First-principles data

[GAM] scandium monophosphide (Fm-3m), fixed GaP cell: bulk modulus = 122 GPa
[rev-vdW-DF2] Mo2S2SeTe (P3m1), -2% (0001) biaxial strain: calculated smallest direct gap = 1.195 eV
[LDA] Mn3Pd5 (P4/mmm), ferromagnetic: density of states within about 0.4 eV of the Fermi level = 0.689 states/eV per atom, spin polarisation near the Fermi level = -1.05 %, largest spin moment on one atom = 3.759 μB; vs measured: Mn3Pd5 (orthorhombic, Cmmm): ordered moment 3.4 μB (powder, for Mn, other of two inequivalent Mn sites, neutron diffraction)
[r2SCAN+rVV10] silicon ditelluride (Pa-3): density of states within about 0.4 eV of the Fermi level = 0.534 states/eV per atom
[PBEsol] PbMn2F6 (P-31m): longitudinal speed of sound in a polycrystal = 4.267 km/s, transverse speed of sound in a polycrystal = 1.979 km/s, elastic Debye temperature = 267.2 K
[r2SCANh] RbYbS2 (P63/mmc) (remark: 4f levels left out): calculated smallest direct gap = 4.138 eV
[AM05] CeLi2In (Fm-3m): formation energy = -0.1 eV per atom
[HSE06] Cu2InAlO4 (P2/m): calculated smallest direct gap = 2.218 eV
[PBEsol] MnFe2MgN (P4/mmm), (001) in-plane biaxial strain of +2%, no out-of-plane cell relaxation: density of states within about 0.2 eV of the Fermi level = 0.834 states/eV per atom, spin polarisation near the Fermi level = -36.85 %, largest spin moment on one atom = 1.616 μB, magnetocrystalline anisotropy (positive for an easy axis) = -0.028 meV/atom, magnetocrystalline anisotropy per volume (positive for an easy axis) = -0.396 MJ/m³, orbital moment of the most magnetic element = 0.035 μB
[rMS-RPBEl] Lu3ScSb4 (Pm-3m), +1.5% uniaxial strain along [111]: volume = 28 Å³ per atom
[r2SCAN] La2RhPdB2N2 (P-4m2): density = 7.836 g/cm³, mean distance to the nearest neighbour = 1.908 Å, lattice constant a = 3.870 Å, lattice constant c = 7.597 Å, mean distance from the Pd site to its 4 nearest neighbours = 2.252 Å
[PBEsol] L12 CoPt3, [110] axis strained uniaxially by -0.75%: calculated band gap = 0.0 eV
[PBEsol] FeCuSbAsSe6 (R3): density of states within about 0.2 eV of the Fermi level = 0.556 states/eV per atom, spin polarisation near the Fermi level = -15.72 %, largest spin moment on one atom = 0.957 μB
[PET-OMAD-S (machine-learned potential)] BaSrPt2Pb6 (Amm2): volume = 29 Å³ per atom
[r2SCAN] Ag4Al3 (I4mm), +2.4% biaxial strain in the (001) plane (remark: doubtful): energy relative to the unstrained cell = 4.394 meV/atom
[r2SCAN] Ni6Cu5Al (Immm), [010] axis strained uniaxially by +2%: longest distance from Ni to its first shell of neighbours = 2.513 Å, mean transverse strain = -0.856 %